Simulation summary

- lead moving along the O-Zn-O linkage formed by zinc substitution for Si⁴⁺ in model D of the interface between Si(110) and SiO₂ (around site 8, Si-O-Si angles of 127° and 136°): PET-MAD (a learned potential) defect formation energy E_form, taking the atom in crystalline silicon as the reference -3.76 eV, activation energy for migration 2.15 eV
- Si(001)/SiO₂ interface model B, O migration path NH-Si(4+)-SiH₂ (two O replaced by NH and SiH₂, around #23, Si-O-Si 151 and 169 deg): PET-MAD (a learned potential) final-state energy relative to the initial state of the hop -3.98 eV, activation energy for migration 1.23 eV
- Σ5 twist (100) grain boundary in Cu with S in hole 1 and S for its roomy atom: PET-MAD (a learned potential) E_seg per defect -0.438 eV, EGB 0.381 J/m², grain boundary expansion 1.26 angstrom
- a Σ17(530) grain boundary in Cu with O for its tight atom: PET-MAD (a learned potential) E_seg per defect -1.20 eV, EGB 0.391 J/m², grain boundary expansion 0.396 angstrom
- aluminum dopant replacing silicon at site 3 of atomic plane 2 (coordinated by 4 Si) at the interface between silicon and amorphous Ti₀.₅₀Si₀.₅₀, wide sample 6: r²SCAN (VASP, relaxed) energy of segregation from the bulk -1.03 eV, change in electron barrier height (ΔΦB,n) 0.164 eV, extra volume due to the impurity atom 2.98 Å3
- Σ9(114) boundary in molybdenum with its crowded atomic site left vacant: PET-MAD (a learned potential) E_seg per defect -2.63 eV, grain boundary expansion 0.226 angstrom
- sample 3 of the a-Ti₀.₆₂(Si,Ge)0.38/Si₀.₅Ge₀.₅ contact stack with Se-for-Si substitution at film site 1 (next to 4 Ti and 3 Ge): r²SCAN (VASP, relaxed) energy of segregation from the bulk -2.36 eV, change in electron barrier height (ΔΦB,n) -0.0603 eV, extra volume due to the impurity atom 3.14 Å3
- Ru (101̄1) grain boundary with substitutional O at the tight site: r²SCAN (our DFT code, on a learned potential's structure) specific grain boundary resistance 0.53 fΩ m²